DFT results

- amorphous Ga2O3 (a-Ga2O3), O atom (bonded to 3 Ga; 2.99 Å from the defect) at an O vacancy holding two H (charge +2; as one H on metal and a hydroxyl; the missing O was bonded to 3 Ga; nearest metals Ga at 1.9 Å, Ga at 2.3 Å, Ga at 2.5 Å, Ga at 2.7 Å and Ga at 2.9 Å): r2SCAN (remark: not checked against measurements; a learned potential made the glass; without the cell's charged background, about 0.2 eV higher per unit of positive charge; with the core hole its sign may differ) initial-state O 1s binding energy relative to the average for oxygen in the defect-free film -0.14 eV, initial-state O 1s core-level binding energy shift relative to the same atom in the defect-free structure -0.05 eV
- amorphous In-Ga mixed oxide with a molar In-to-Ga ratio of 2:1, O atom (bonded to 2 In and 2 Ga; 2.91 Å from the defect) at interstitial H (charge +1; as a hydroxyl; nearest metals In at 2.5 Å, In at 2.6 Å, In at 2.8 Å, Ga at 2.9 Å and In at 3.0 Å): r2SCAN (remark: not checked against measurements; a learned potential made the glass; includes a lasting rearrangement of the glass; without the cell's charged background, about 0.2 eV higher per unit of positive charge; with the core hole its sign may differ) initial-state O 1s binding energy relative to the average for oxygen in the defect-free film 0.46 eV, initial-state O 1s core-level binding energy shift relative to the same atom in the defect-free structure 0.07 eV
- amorphous InGaZnO_x (In/Ga/Zn molar ratio 1/4/1), O atom (bonded to 1 In, 1 Ga and 1 Zn; 3.74 Å from the defect) at an O vacancy (charge 0; the missing O was bonded to 1 In and 2 Ga; nearest metals Ga at 1.3 Å, In at 1.9 Å, Ga at 2.0 Å, Zn at 3.3 Å and Ga at 3.4 Å): r2SCAN (remark: not checked against measurements; a learned potential made the glass; with the core hole its sign may differ) initial-state O 1s binding energy relative to the average for oxygen in the defect-free film -0.57 eV, initial-state O 1s core-level binding energy shift relative to the same atom in the defect-free structure -0.07 eV
- amorphous In-Zn mixed oxide with a molar In-to-Zn ratio of 2:1, O atom (bonded to 4 In; 2.57 Å from the defect) at an O vacancy holding two H (charge 0; as two H on metals; the missing O was bonded to 4 In; nearest metals In at 1.9 Å, In at 2.1 Å, In at 2.4 Å, In at 2.6 Å and In at 3.4 Å): r2SCAN (remark: not checked against measurements; a learned potential made the glass; with the core hole its sign may differ) initial-state O 1s binding energy relative to the average for oxygen in the defect-free film -0.20 eV, initial-state O 1s core-level binding energy shift relative to the same atom in the defect-free structure 0.28 eV
- amorphous In-Ga-Zn oxide (In:Ga:Zn = 2:3:1), O atom (bonded to 1 In and 2 Ga; 3.10 Å from the defect) at interstitial H (charge -1; as a hydroxyl; nearest metals In at 2.3 Å, Ga at 2.5 Å, Ga at 2.6 Å, Ga at 2.7 Å and Zn at 3.0 Å): r2SCAN (remark: not checked against measurements; a learned potential made the glass; metals trap two of the electrons, and in HSE06 such forms are almost never as stable as charge +1; includes a lasting rearrangement of the glass; without the cell's charged background, about 0.2 eV higher per unit of positive charge; with the core hole its sign may differ) initial-state O 1s binding energy relative to the average for oxygen in the defect-free film 0.00 eV, initial-state O 1s core-level binding energy shift relative to the same atom in the defect-free structure -0.32 eV
- amorphous Ga-Zn mixed oxide with a molar Ga-to-Zn ratio of 1:5, O atom (bonded to 1 Ga and 2 Zn; 2.95 Å from the defect) at an O vacancy holding two H (charge +2; as one H on metal and a hydroxyl; the missing O was bonded to 4 Zn; nearest metals Zn at 1.9 Å, Zn at 2.0 Å, Zn at 2.4 Å, Zn at 2.7 Å and Zn at 3.5 Å): r2SCAN (remark: not checked against measurements; a learned potential made the glass; without the cell's charged background, about 0.2 eV higher per unit of positive charge; with the core hole its sign may differ) initial-state O 1s binding energy relative to the average for oxygen in the defect-free film 0.01 eV, initial-state O 1s core-level binding energy shift relative to the same atom in the defect-free structure 0.23 eV
- amorphous InGaZnO_x (In/Ga/Zn molar ratio 10/1/1), O atom (of a hydroxyl; neighbours Ga at 1.94 Å (which has 5 O), In at 2.31 Å (4 O), In at 2.52 Å (6 O); H at 0.992 Å; 0.99 Å from the defect) at interstitial H (charge -1; as a hydroxyl; nearest metals Ga at 2.5 Å, In at 2.7 Å, In at 2.9 Å, In at 2.9 Å and In at 2.9 Å): r2SCAN (remark: not checked against measurements; a learned potential made the glass; metals trap two of the electrons, and in HSE06 such forms are almost never as stable as charge +1; without the cell's charged background, about 0.2 eV higher per unit of positive charge; with the core hole its sign may differ) initial-state O 1s binding energy relative to the average for oxygen in the defect-free film 0.10 eV, initial-state O 1s core-level binding energy shift relative to the same atom in the defect-free structure -0.04 eV
- amorphous In-Zn mixed oxide with a molar In-to-Zn ratio of 1:3, O atom (bonded to 4 Zn; 2.81 Å from the defect) at an O vacancy holding two H (charge +2; as one H on metal and a hydroxyl; the missing O was bonded to 4 Zn; nearest metals Zn at 1.9 Å, Zn at 1.9 Å, Zn at 2.1 Å, Zn at 3.2 Å and Zn at 3.4 Å): r2SCAN (remark: not checked against measurements; a learned potential made the glass; without the cell's charged background, about 0.2 eV higher per unit of positive charge; with the core hole its sign may differ) initial-state O 1s binding energy relative to the average for oxygen in the defect-free film -0.04 eV, initial-state O 1s core-level binding energy shift relative to the same atom in the defect-free structure 0.15 eV
- amorphous In-Ga-Zn oxide (In:Ga:Zn = 1:2:1), O atom (bonded to 1 In and 3 Ga; to 1 In and 2 Ga without the defect; 2.55 Å from the defect) at an O vacancy holding two H (charge +2; as one H on metal and a hydroxyl; the missing O was bonded to 1 In, 1 Ga and 1 Zn; nearest metals Zn at 1.9 Å, Ga at 2.1 Å, In at 2.9 Å, Ga at 3.3 Å and Ga at 3.3 Å): r2SCAN (remark: not checked against measurements; a learned potential made the glass; without the cell's charged background, about 0.2 eV higher per unit of positive charge; with the core hole its sign may differ) initial-state O 1s binding energy relative to the average for oxygen in the defect-free film 0.92 eV, initial-state O 1s core-level binding energy shift relative to the same atom in the defect-free structure 1.05 eV
- amorphous In-Ga oxide (In:Ga = 3:1), O atom (bonded to 3 In and 1 Ga; to 2 In and 1 Ga without the defect; 2.52 Å from the defect) at interstitial H (charge -1; as H on metal; nearest metals In at 1.9 Å, In at 2.0 Å, Ga at 2.7 Å, In at 3.2 Å and In at 3.2 Å): r2SCAN (remark: not checked against measurements; a learned potential made the glass; usually not the lowest form at this charge; includes a lasting rearrangement of the glass; without the cell's charged background, about 0.2 eV higher per unit of positive charge; with the core hole its sign may differ) initial-state O 1s binding energy relative to the average for oxygen in the defect-free film 0.28 eV, initial-state O 1s core-level binding energy shift relative to the same atom in the defect-free structure 0.25 eV
- amorphous In-Ga mixed oxide with a molar In-to-Ga ratio of 1:1, O atom (bonded to 2 In and 1 Ga; 3.00 Å from the defect) at an O vacancy holding one H (charge -1; as H on metal; the missing O was bonded to 2 In and 1 Ga; nearest metals Ga at 1.9 Å, In at 2.3 Å, In at 2.5 Å, In at 3.6 Å and Ga at 3.7 Å): r2SCAN (remark: not checked against measurements; a learned potential made the glass; it may ionize in a larger cell; metals trap two of the electrons, and in HSE06 such forms are almost never as stable as charge +1; without the cell's charged background, about 0.2 eV higher per unit of positive charge; with the core hole its sign may differ) initial-state O 1s binding energy relative to the average for oxygen in the defect-free film -0.27 eV, initial-state O 1s core-level binding energy shift relative to the same atom in the defect-free structure 0.01 eV
- amorphous InGaZnO_x (In/Ga/Zn molar ratio 3/2/1), O atom (bonded to 4 In; 3.11 Å from the defect) at an O vacancy holding one H (charge -1; as H on metal; the missing O was bonded to 2 In and 1 Ga; nearest metals Ga at 1.9 Å, In at 2.3 Å, In at 2.3 Å, In at 3.3 Å and In at 3.5 Å): r2SCAN (remark: not checked against measurements; a learned potential made the glass; it may ionize in a larger cell; metals trap two of the electrons, and in HSE06 such forms are almost never as stable as charge +1; without the cell's charged background, about 0.2 eV higher per unit of positive charge; with the core hole its sign may differ) initial-state O 1s binding energy relative to the average for oxygen in the defect-free film 0.17 eV, initial-state O 1s core-level binding energy shift relative to the same atom in the defect-free structure 0.09 eV
- amorphous InGaZnO4, O atom (bonded to 1 In, 2 Ga and 1 Zn; to 2 Ga and 1 Zn without the defect; 3.10 Å from the defect) at an O vacancy with one H 2.3 Å away (charge -1; as H on metal; the missing O was bonded to 1 In and 2 Ga; the metals nearest to the vacant site are Ga at 1.5 Å, Zn at 1.6 Å, Zn at 2.3 Å, Ga at 2.5 Å and Ga at 3.0 Å): r2SCAN (remark: not checked against measurements; a learned potential made the glass; metals trap two of the electrons, and in HSE06 such forms are almost never as stable as charge +1; without the cell's charged background, about 0.2 eV higher per unit of positive charge; with the core hole its sign may differ) initial-state O 1s binding energy relative to the average for oxygen in the defect-free film 0.77 eV, initial-state O 1s core-level binding energy shift relative to the same atom in the defect-free structure 0.56 eV
- amorphous InGaZnO_x (In/Ga/Zn molar ratio 2/1/2), O atom (bonded to 1 Ga and 3 Zn; 3.14 Å from the defect) at an O vacancy holding one H (charge +1; as H on metal; the missing O was bonded to 1 Ga and 3 Zn; nearest metals Zn at 2.0 Å, Zn at 2.2 Å, Ga at 2.3 Å, Zn at 2.7 Å and Zn at 3.3 Å): r2SCAN (remark: not checked against measurements; a learned potential made the glass; without the cell's charged background, about 0.2 eV higher per unit of positive charge; with the core hole its sign may differ) initial-state O 1s binding energy relative to the average for oxygen in the defect-free film -0.05 eV, initial-state O 1s core-level binding energy shift relative to the same atom in the defect-free structure 0.30 eV
- amorphous Ga-Zn oxide (Ga:Zn = 5:1), O atom (bonded to 3 Ga; 3.90 Å from the defect) at an O vacancy (charge 0; the missing O was bonded to 3 Ga; nearest metals Ga at 1.5 Å, Ga at 1.7 Å, Ga at 2.4 Å, Ga at 3.1 Å and Ga at 3.4 Å): r2SCAN (remark: not checked against measurements; a learned potential made the glass; with the core hole its sign may differ) initial-state O 1s binding energy relative to the average for oxygen in the defect-free film 0.45 eV, initial-state O 1s core-level binding energy shift relative to the same atom in the defect-free structure 0.09 eV
- amorphous In2O3, O atom (bonded to 4 In; 2.70 Å from the defect) at interstitial H (charge +1; as a hydroxyl; nearest metals In at 2.6 Å, In at 2.6 Å, In at 2.6 Å, In at 2.7 Å and In at 2.8 Å): r2SCAN (remark: not checked against measurements; a learned potential made the glass; without the cell's charged background, about 0.2 eV higher per unit of positive charge; with the core hole its sign may differ) initial-state O 1s binding energy relative to the average for oxygen in the defect-free film 0.40 eV, initial-state O 1s core-level binding energy shift relative to the same atom in the defect-free structure 0.13 eV